DFT results

LaBi3 (space group I4/mmm), (100) surface, 9.4 Å film by LDA (remark: doubtful: it includes the strain energy of another functional's geometry) -> surface energy 0.76 J/m2
monoclinic CoY<sub>2</sub>Si<sub>2</sub> (010) (space group C2/m, No. 12), 6.1 Å thick film by r2SCAN -> surface energy 1.78 J/m2
Co2Ni (space group I4/mmm), (100) surface, 6.1 Å film by PET-OMat-S (machine-learned potential) -> surface energy 2.48 J/m2
tetragonal HfGeTe (100) (space group P4/nmm, No. 129), 5.8 Å thick film by rev-vdW-DF2 (remark: doubtful: it includes the strain energy of another functional's geometry) -> surface energy 1.41 J/m2
orthorhombic AlRu<sub>3</sub>Sc<sub>2</sub> (010) (space group Cmmm, No. 65), 6.6 Å thick film by HSE06 (remark: doubtful: it includes the strain energy of another functional's geometry) -> surface energy 2.11 J/m2
SrNiAl2 (space group R3m), (11-20) surface, 6.3 Å film by r2SCAN+rVV10 -> surface energy 1.18 J/m2
hexagonal PtRu<sub>5</sub> (11-20) (space group P-6m2, No. 187), 4.1 Å thick film by PET-OMAD-S (machine-learned potential) -> surface energy 3.23 J/m2
tetragonal Ag<sub>5</sub>HfMg<sub>4</sub> (101) (space group P4/mmm, No. 123), 9.4 Å thick film by PBEsol -> surface energy 1.32 J/m2